Simulation summary

amorphous Al2O3 between W(110) electrodes, Al atom (bonded to 5 O at 1.79 to 2.05 Å; 5.5 Å into the amorphous Al2O3 from the electrode's outer plane) in a stack
functional: r²SCAN ΔSCF
remark: atoms' shifts narrowly missed their lab check; one small model of the interface; the stack has a lower, rebuilt form; the oxide's binding energies are probably too high
Al 2p core-electron binding energy (CEBE) from the Fermi level, with one-line calibration to experiment: 76.03 eV

Zr solute at the Σ5(210)[001] STGB in fcc Cu, 0.86 nm² per solute atom
functional: RPBE
remark: only its sign in r2SCAN was checked against measurements
solute-induced change in the work of separation per solute atom in the Rice-Wang model, lowest-energy site on either fracture surface (negative = embrittling): 0.78 eV

TiBr4 (#205)
functional: rev-vdW-DF2
remark: not checked against measurements
harmonic formation enthalpy at 298 K relative to solid Ti and gaseous Br2 at 1 bar: -1.431 eV atom⁻¹

aqueous cleavage of the Hf-O bond of Hf(OH)3-OY(OH)2(H2O) (a cluster model of doped or mixed HfO2) by OH⁻, 3 extra explicit H2O, [etchant] = 1 M, hydrolysis pathway
functional: B3LYP-D4/C-PCM
remark: this method missed its lab check; the metal has fewer neighbors than in many solids, so may react far more easily than its film; the metal may hold too few waters; ωB97M-V's barriers on metals are below measured ones; forms with a further bridge, which can be much lower, were left out
ΔG at 25 °C from the lower to the upper of the two points defining the ωB97M-V barrier: 52.1 kJ mol⁻¹

bare W(110), reaction [C5H7O2]* + HfCp2Me2 → Me* + [C5H7O2]Hf(C5H5)2Me* (HfCp2Me2 = bis(cyclopentadienyl)dimethylhafnium) at a full inhibitor layer of acetylacetone (enol) (bound by Hacac → C5H7O2* + ½ H2; 2.7 per nm²), 1.48 nm² cell
functional: optB88-vdW//r²SCAN+rVV10
remark: not checked against measurements; an unconfirmed saddle
transition-state level, with the zero of energy at the separated reactants: 1.58 eV
barrier height measured from the adsorbed state: 2.38 eV

Si(CH3)(OH)2-OSiH3 + H2O reaction (aqueous, H2SO4-assisted, Si-O cleavage, low-k OSG cluster model), 3 more waters included explicitly, 1 mol dm⁻³ etchant with its components already associated, proceeds associatively
functional: ωB97M-V/C-PCM//B3LYP-D4
remark: this method missed its lab check; the change with temperature is unreliable
log10 k (Eyring, per bond, k in s⁻¹, 80 °C, 1 M preassociated etchant): 0.5
log10 k (Eyring, per bond, k in s⁻¹, 160 °C, 1 M preassociated etchant): 1.0

amorphous In-Ga-Zn-O (In:Ga:Zn = 4:2:3), O atom (bonded to 2 In and 2 Ga; 3.52 Å from the defect) at an O vacancy holding two H (charge +2; as one H on metal and a hydroxyl; the missing O was bonded to 3 In and 1 Zn; nearest metals In at 2.0 Å, Zn at 2.1 Å, In at 2.3 Å, In at 2.7 Å and Ga at 3.1 Å)
functional: HSE06 on r²SCAN geometries
remark: such values missed their lab check; a learned potential made the glass
oxygen-17 quadrupolar coupling C_Q: 3.18 MHz

Ag–Os pair (neutral atoms, isolated), different orbitals for different spins, lowest state found
functional: scalar-relativistic r²SCAN
⟨S^2⟩ at 1.5 Å separation: 3.76
⟨S^2⟩ at 1.6 Å separation: 3.76
⟨S^2⟩ at 1.8 Å separation: 3.80
⟨S^2⟩ at 2 Å separation: 3.79
⟨S^2⟩ at 2.2 Å separation: 3.80
⟨S^2⟩ at 2.4 Å separation: 3.81

freestanding polar orthorhombic (Pmn2_1) HfO2 (110) slab with 5 cation layers, top and bottom surfaces each with 1 HF added per 47 Å², Miller indices of the 3.4 × 5.1 × 3.8 Å cell
functional: r²SCAN+rVV10
remark: not checked against measurements; sensitive to the arrangement of H; the k-mesh can miss a band edge
electron affinity (EA) based on the bulk conduction band edge, averaged over the top and bottom surfaces: 3.41 eV

CoSi2 (#225), point defect Fe_i
functional: DFT (r2SCAN)
Ω_rel (supercell size: 192 sites): 2.7 Å³
d_min(defect–Si): 2.39 Å
Bader charge of the Fe defect atom: -0.09 e

Ru (#194), substitutional As solute on the Ru site at a coherent (10-12) twin boundary
functional: PBEsol on r²SCAN geometries
remark: not checked against measurements; the reference site may not be converged
segregation energy at the smaller site in the fault plane (negative = bound): -1.071 eV

O⁻ formation from gaseous Re(O)H by electron-induced ion-pair dissociation, leaving ReH⁺
functional: PBE0-D3(BJ)//ωB97X-D3(BJ)
remark: not checked against measurements; includes a large, rough spin-orbit shift; a ground state's spin is unsure
thermodynamic threshold (T = 0 K): 12.22 eV